Relaxed structures from a DFT study of the gas-phase protolysis HfF4 + CH3CH2OH → Hf(CH3CH2O)F3 + HF

They can include metastable forms and fragments. Learned potentials proposed many of the starting structures.

A free molecule (2 C, 3 F, 5 H, 1 Hf and 1 O atoms, singlet), relaxed in ωB97X-D3(BJ):
12
pbc="F F F"
Hf -1.352 1.756 0.278
C 1.503 -1.12 0.069
H 2.087 -0.297 -0.373
H 2.008 -2.069 -0.171
H 1.501 -0.996 1.163
C 0.085 -1.125 -0.475
H 0.088 -1.257 -1.571
H -0.496 -1.958 -0.043
O -0.579 0.083 -0.174
F -1.402 2.885 -1.271
F -0.304 2.606 1.639
F -3.137 1.492 0.928

The reactants' complex (2 C, 4 F, 6 H, 1 Hf and 1 O atoms, singlet), relaxed in ωB97X-D3(BJ):
14
pbc="F F F"
Hf 1.873 -1.162 -0.092
F 1.823 0.599 -0.873
F 0.994 -2.476 -1.181
F 1.855 -1.336 1.838
F 3.708 -1.612 -0.401
C -1.259 1.583 0.038
H -2.001 2.092 -0.596
H -0.269 2.016 -0.163
H -1.53 1.776 1.089
C -1.261 0.098 -0.265
H -2.244 -0.364 -0.083
H -0.98 -0.102 -1.308
O -0.28 -0.613 0.525
H -0.429 -0.499 1.473
